Calculated properties

rev-vdW-DF2 predicts that a single H adatom on clean RuAl(110) has a nearest Ru neighbor distance in the transition-state geometry of the most favorable hop of 1.67 Å, an elevation above the unadsorbed surface's outermost atom at the activated state of the easiest hop of 1.32 Å, a Bader charge at the saddle point of the lowest-barrier hop of -0.34 e and a Hirshfeld spin moment (absolute value) of the diffusing adatom at the top of the lowest hopping barrier of 0.00 Bohr magnetons.